Calculated properties

compound; space group; system; theory; remark; result
Pt7Ag; Fm-3m; -; revTPSS; -; N(E) within ~0.4 eV of E_F 1.180 states/eV per atom
Ti2MoGe6 (titanium molybdenum germanide); C222; (001) surface plane, 6.7 Å film; hybrid DFT (HSE06); doubtful: it includes the strain energy of another functional's geometry; surface energy γ 1.73 J/m^2
WPt2; Immm; Cd substituting for W, 1 in 9; hybrid DFT (HSE06); -; N(E) within ~0.4 eV of E_F 0.406 states/eV per atom
Ti-Zn-Sn compound Ti2ZnSn; I4/mmm; -; TM; -; N(E) within ~0.4 eV of E_F 0.790 states/eV per atom
Hf6O (hafnium oxide); R-3; neutral hydrogen in an interstitial position, 28-atom cell, O-rich; vdW-DF-cx; doubtful: it includes the strain energy of another functional's geometry; formation energy -0.46 eV
Cd2ZnSeTe2; P3m1; antimony substituting for tellurium (site 3 of 4), 1 in 16; DFT (r2SCAN); doubtful: the moment doesn't fit the electron count, so bands are partly filled on this k-mesh; "net spin magnetisation per cell 0.556 μB; maximum atom-resolved spin moment 0.150 μB"
A15 Ta3Au; -; tungsten substituting for tantalum, 1 in 24; DFT (r2SCAN); -; N(E) within ~0.4 eV of E_F 1.054 states/eV per atom
Sn2PtS6 (tin platinum sulfide); C2/m; chlorine substituting for sulfur (next to 1 Pt and 2 Sn), 1 in 18; r2SCAN+D3(BJ); -; substitution energy 0.24 eV
Zr3V2C5; C2/m; -; DFT (PBEsol); -; N(E) within ~0.4 eV of E_F 0.397 states/eV per atom
Ba2MgUO6; Fm-3m; Sr substituting for Ba, 1 in 8; DFT (r2SCAN); -; substitution energy 0.27 eV
Li4H16AsP3C4O12; P1; -; r2SCAN+rVV10; -; atomic volume 9.9 Å³/atom
Zn-Al-Ga compound Zn3AlGa4; R-3m; -; DFT (PBEsol); -; enthalpy of formation 0.05 eV atom⁻¹